Simulation summary

MS2 run on Pd3Ti3GeSi2 (space group P-62m) finished: electronic density of states near the Fermi level (within about 0.2 eV) = 0.509 states/eV per atom
HISS run on CuPt2Ti (space group I4/mmm) finished: electronic density of states near the Fermi level (within about 0.2 eV) = 0.339 states/eV per atom, Fermi velocity averaged over the Fermi surface = 6.410 10⁵ m/s
r2SCAN+SOC run on NbZn2Al3 (space group P4/mmm) finished: electronic density of states near the Fermi level (within about 0.2 eV) = 0.322 states/eV per atom
r2SCAN run on AgCs3Te (space group P63/m), -1.5% uniaxial strain along [0001], other dimensions held (remark: doubtful) finished: electronic density of states near the Fermi level (within about 0.2 eV) = 0.347 states/eV per atom
LDA run on Al2PtIr (space group Cmme), on the lattice of IrCuAl2 finished: electronic density of states near the Fermi level (within about 0.2 eV) = 0.426 states/eV per atom
AM05 run on WPt3Zn2 (space group P4/mmm) finished: electronic density of states near the Fermi level (within about 0.2 eV) = 0.401 states/eV per atom
OFR2 run on In3LiBa (space group I-4m2), on the lattice of BaZnIn3 finished: electronic density of states near the Fermi level (within about 0.2 eV) = 0.429 states/eV per atom
PBEsol run on AlGa2Tl2As5 (space group R3m) finished: electronic density of states near the Fermi level (within about 0.2 eV) = 0.034 states/eV per atom, Voigt–Reuss–Hill shear modulus = 29.78 GPa, E_VRH = 76.35 GPa, elastic constant C11 = 102.2 GPa, elastic constant C12 = 38.24 GPa, elastic constant C13 = 32.62 GPa
rMS-RPBEl run on Al6CuTi (space group P4/mmm) finished: electronic density of states near the Fermi level (within about 0.2 eV) = 0.541 states/eV per atom
r2SCAN run on YNi3ZnAl (space group P2/m), on the lattice of CaNi3ZnAl finished: electronic density of states near the Fermi level (within about 0.2 eV) = 0.658 states/eV per atom, free-carrier plasma energy averaged over all directions = 4.857 eV, orientationally averaged ρλ figure of merit = 10.98 10⁻¹⁶ Ω m²
HLE17 run on Ti3Ru (space group Immm), +2% biaxial strain in the (001) plane, other dimensions held finished: electronic density of states near the Fermi level (within about 0.2 eV) = 1.311 states/eV per atom, Fermi velocity averaged over the Fermi surface = 2.382 10⁵ m/s
N12 run on Zn3Cu (space group I4/mmm) finished: electronic density of states near the Fermi level (within about 0.2 eV) = 0.264 states/eV per atom, Fermi velocity averaged over the Fermi surface = 10.86 10⁵ m/s